Simulation summary

the gas-phase protolysis NbH3Cp2 + HI → NbH2Cp2I + H2 was studied in transition-state theory with Eckart tunneling on ωB97M-V//ωB97X-D3(BJ) (remark: this method missed its lab check on rates), where its log10(k∞/cm³ molecule⁻¹ s⁻¹) at 100 °C equals -18.7, its log10(k∞/cm³ molecule⁻¹ s⁻¹) at 200 °C equals -17.3, its log10(k∞/cm³ molecule⁻¹ s⁻¹) at 300 °C equals -16.4 and its log10(k∞/cm³ molecule⁻¹ s⁻¹) at 400 °C equals -15.8. Within transition-state theory with Eckart tunneling on r2SCAN-D4//ωB97X-D3(BJ), the vapor-phase reaction of CoCl₂(TMEDA) with SiH(CH₃)₃ to form CoHCl(TMEDA) and SiCl(CH₃)₃ (tmeda: tetramethylethylenediamine) (remark: not checked against measurements) is found to have a log10(k∞/cm³ molecule⁻¹ s⁻¹) at 100 °C of -29.2, a log10(k∞/cm³ molecule⁻¹ s⁻¹) at 200 °C of -26.4, a log10(k∞/cm³ molecule⁻¹ s⁻¹) at 300 °C of -24.5 and a log10(k∞/cm³ molecule⁻¹ s⁻¹) at 400 °C of -23.2. the gas-phase reaction WF6 + Si(OH)(OSiH3)3 → W(OH)F5 + SiF(OSiH3)3 (second reactant: a molecular model of a lone silanol; surface modeled: silica) was studied in transition-state theory with Eckart tunneling on r2SCAN-D4//ωB97X-D3(BJ) (remark: not checked against measurements; a lower saddle may exist), where its log10(k∞/cm³ molecule⁻¹ s⁻¹) at 100 °C equals -25.1, its log10(k∞/cm³ molecule⁻¹ s⁻¹) at 200 °C equals -23.4, its log10(k∞/cm³ molecule⁻¹ s⁻¹) at 300 °C equals -22.2 and its log10(k∞/cm³ molecule⁻¹ s⁻¹) at 400 °C equals -21.4. Within transition-state theory with Eckart tunneling on r2SCAN-D4//ωB97X-D3(BJ), the gas-phase oxygen atom transfer reaction Ru(CO)₃ + N₂O → RuO(CO)₃ + N₂ (remark: the same calculation in ωB97M-V missed its lab check on rates; spin-contaminated; overstated, as the saddle lies below the reactants; a far lower saddle may exist) is found to have a log10(k∞/cm³ molecule⁻¹ s⁻¹) at 100 °C of -13.2, a log10(k∞/cm³ molecule⁻¹ s⁻¹) at 200 °C of -13.3, a log10(k∞/cm³ molecule⁻¹ s⁻¹) at 300 °C of -13.3 and a log10(k∞/cm³ molecule⁻¹ s⁻¹) at 400 °C of -13.3.